First-principles data

DFT-PBEsol predicts that NiSe (P63/m) has a density of states within about 0.4 eV of the Fermi energy of 0.675 states/eV per atom.